First-principles data

formula; symmetry; system; method; remark; step dipole moment per period (positive if it lowers the work function) [D]
hexagonal Co; P63/mmc; [-12-10] step (for a miscut toward (0001)) on the (10-11) surface, monolayer-high step on the unreconstructed (30-34) vicinal surface, 14.5 Å wide terraces with closely spaced top two planes, edge termination second lowest in PBEsol energy, with 7-fold coordinated Co as its least coordinated atom; r2SCAN+rVV10 on rescaled PBEsol geometries; such dipoles came out smaller than the few measured ones; 0.076